First-principles data

formula & symmetry & system & theory & remark & result \\
\hline
MgCd₇Te₈ & F-43m & point defect Te_Cd, site multiplicity 4, Wyckoff letter b, coordinates 0.5, 0.5, 0.5 & r2SCAN+rVV10 with HSE06 band edges & - & number of unpaired electrons in the +2 charge state 0.00; number of unpaired electrons in the +1 charge state 1; number of unpaired electrons in the 0 charge state 0.00; number of unpaired electrons in the -1 charge state 1; number of unpaired electrons in the -2 charge state 0.00 \\
ZnAl10O16 & R3m & Zn on Al's site, site 3a at 0 0 0.62 & r2SCAN with HSE06 band edges & further charges may be stable & number of unpaired electrons in the 0 charge state 1; number of unpaired electrons in the -1 charge state 0.00 \\
RbNaZn2P2 & P-3m1 & Mn on Zn's site & r2SCAN with HSE06 band edges & - & number of unpaired electrons in the 0 charge state 5 \\
Ca₆SnO₈ & Fm-3m & point defect Li_Ca & r2SCAN with HSE06 band edges & - & number of unpaired electrons in the +2 charge state 1; number of unpaired electrons in the +1 charge state 0.00; number of unpaired electrons in the 0 charge state 1; number of unpaired electrons in the -1 charge state 0.00 \\
tetragonal bismuth oxychloride & - & point defect Clᵢ & r2SCAN+rVV10 with HSE06 band edges & - & number of unpaired electrons in the +3 charge state 0.00; number of unpaired electrons in the +2 charge state 1; number of unpaired electrons in the +1 charge state 0.00; number of unpaired electrons in the -1 charge state 0.00 \\
BaTe2O6 & Cmcm & Ba vacancy & r2SCAN with HSE06 band edges & further charges may be stable & number of unpaired electrons in the +2 charge state 0.00; number of unpaired electrons in the +1 charge state 1; number of unpaired electrons in the 0 charge state 0.00; number of unpaired electrons in the -1 charge state 1; number of unpaired electrons in the -2 charge state 0.00 \\
orthorhombic arsenic pentoxide & - & point defect W_As, site 4a: 0.12 0.65 0.9 & r2SCAN with HSE06 band edges & further charges may be stable & number of unpaired electrons in the +1 charge state 0.00; number of unpaired electrons in the 0 charge state 1 \\
AlSb (aluminum antimonide) & - & point defect Mn_Al & r2SCAN+rVV10 with HSE06 band edges & - & number of unpaired electrons in the 0 charge state 4; number of unpaired electrons in the -1 charge state 5 \\